At the PBEsol level, an Al₂Hf₆N(111) slab [Fm3̄m, No. 225] (10.0 Å film) shows a surface energy σ of 2.04 J/m^2.

According to PBEsol, a pyrite-type SiN₂(001) slab (11.1 Å film) has a surface energy σ of 2.53 J/m^2.

At the HSE06 level, a PtRuW₂(100) slab [I4/mmm, No. 139] (5.8 Å film) (remark: doubtful: it includes the strain energy of another functional's geometry) shows a surface energy σ of 3.69 J/m^2.

According to HSE12s, the (010) surface of MnFeGe [Pmmn] (5.7 Å film) (remark: doubtful: it includes the strain energy of another functional's geometry) has a surface energy σ of 0.98 J/m^2.